DFT results

crystal	case	method	remark	ε(+1/-1) − E_VBM, a-ZrO₂ [eV]
interstitial H near the a-ZrO₂/a-Al₂O₃ interface	2.7 Å from interface 1 in a-Al₂O₃, bonded to 1 O for q = +1 and to 1 Al for q = -1	TASK	one site in one model; the same calculation in HSE06 missed its lab check	3.67